At the r²SCAN level, the (21-30)-oriented 180° domain wall in CdS with the wurtzite structure (an IDB* with a kink every 2½ cells, whose step moves those kinks) (remark: not checked against measurements) shows a wall energy of 118.6 mJ/m², a barrier for the whole wall to move one step of 61.8 mJ/m² and a change in polarization across the wall of 104.7 μC/cm².